Formula, Symmetry, System, Theory, Remark, Result
SnZnTe2, No. 186, "two-dimensional structure, 3-layer stack", HISS, doubtful, work function 6.4 eV
Ni2PtI9, P3, -, r2SCAN meta-GGA, doubtful: it includes the strain energy of another functional's geometry, energy of mixing from PtI3 and NiI3 in the P321 structure -20.49 meV/atom
CsVS2O8, No. 147, -, r2SCAN meta-GGA, -, largest spin moment on one atom 1.673 μB
Ni2Co4PdPt, No. 6, -, HSE12s, -, net moment 1.3 μB/atom
ZrTiZn4Al10, No. 2, -, DFT (PBEsol), -, theoretical band gap 0.0 eV
ScCoNiGa, F-43m, "Hf substituting for Sc, 1 in 8", DFT (PBEsol), doubtful: two programs disagree under PBEsol, net spin moment of the cell 5.286 μB
VMo3, No. 225, "(110) facet, film thickness 8.7 Å", r2SCAN meta-GGA, -, surface energy 3.0 J/m2
TaIr, -, "film with its surfaces parallel to the (101) planes, ~11 Å thick ({210} of the parent cubic lattice), outermost Ir replaced by Pd", LDA+SOC, -, density of states within about 0.2 eV of the Fermi level 0.899 states/eV per atom
BaGa5, -, "(10-10) film, about 8 Å thick, with Au for the outermost Ga", HSE06 hybrid DFT, doubtful, density of states within about 0.2 eV of the Fermi level 0.318 states/eV per atom
YGaGe, No. 156, "(11-20) facet, film thickness 6.2 Å", HISS, doubtful: the cell's symmetry or starting geometry may have kept it from a lower structure, work function 4.3 eV
LaIr2CoAl4, No. 166, "Ru_Ir defect, 1 out of 8", DFT (PBEsol), -, substitution energy 0.9 eV
Mn4FeGe3, P-31m, -, HSE03, -, density of states within about 0.4 eV of the Fermi level 0.325 states/eV per atom; spin polarisation near the Fermi level -23.92 %; largest spin moment on one atom 3.798 μB